Calculated properties

## TaW7 in C2/m, -0.8% uniaxial strain along [100]
EAM (force field) results
total energy per atom referenced to zero strain: 1.277 meV/atom
tension-positive uniaxial stress: -3.195 GPa

## cubic LaCuO3, at 4 GPa
vdW-DF3-opt2 results
average DOS within approximately ±0.2 eV of the Fermi level: 0.220 states/eV per atom

## CaLa2O4 in Cmcm, #63
HSE06 hybrid DFT results
volume per atom: 16.6 Å3/atom

## AlB2P3 in P63mc, #186
sX-LDA results
calculated band gap: 0.48 eV

## Ag4Cu3Al in I4/mmm, #139
EAM (force field) results
bulk modulus: 118 GPa

## PbVS3 in Cmc21, #36, on the lattice of BaVS3
PBEsol+DMFT results
highest long-lived on-site d-electron moment in the paramagnetic (PM) phase: 0.781 μ_B
maximum instantaneous local moment of a d shell: 1.839 μ_B
mass enhancement m*/m: 2.052

## As2SO2 in P1, #1, P1 order with 56% unlike pairs
SevenNet-l3i5+D3(BJ) (machine-learned potential) results
formation energy: -0.82 eV per atom

## CaLiBi in P4/nmm
GGA-PBEsol results
lowest optical-branch frequency at the BZ center (negative for an imaginary mode): 56.71 cm⁻¹

## Hf4Pd5In in P4/mmm, #123
AM05 results
average DOS within approximately ±0.2 eV of the Fermi level: 0.782 states/eV per atom

## Mo3Co2Ni in P-6m2, #187, on the lattice of Mo3Ru2Ni
GGA-PBEsol results
net magnetization: 0.17 μB/atom

## Sn2SiSe3S in Cc, #9
r2SCAN meta-GGA results
m_h* (harmonic average over directions): 0.788 m_0
energy relative to the Cm ordering with 56% unlike pairs: -8.577 meV/atom

## SrCd2Hg6 in Immm, #71
GGA-PBEsol results
theoretical density: 11.34 g/cm^3
⟨d_NN⟩: 2.917 Å
mean bond length between the Cd site and its 10 nearest neighbours: 3.156 Å

## W3Co2Al3 in P-62m, #189, +2.4% biaxial strain in the (11-20) plane
SOGGA results
average DOS within approximately ±0.2 eV of the Fermi level: 0.725 states/eV per atom
total energy per atom referenced to zero strain: 15.49 meV/atom
mean in-plane stress σ_∥ (positive = tensile): 7.422 GPa

## FeCSi in C2/m, #12, on the lattice of FeBSi
GGA-PBEsol results
net magnetization: 0.13 μB/atom

## TaZrAl4 in F-43m, #216
GGA-PBEsol results
average DOS within approximately ±0.2 eV of the Fermi level: 0.437 states/eV per atom

## CaCuFeGe2 in I-4m2, #119
MN15-L results
remark: not the ground state
average DOS within approximately ±0.2 eV of the Fermi level: 0.421 states/eV per atom
spin polarisation of the electronic states near the Fermi level: -30.53 %
maximum local spin moment: 3.090 μ_B